{"formula": "Ga1 Mg2 Ru1 (10-10)", "sg": "P6_3/mmc, no. 194", "case": "11.2 Å film", "xc": "optB88-vdW", "workfunction [eV]": 3.85}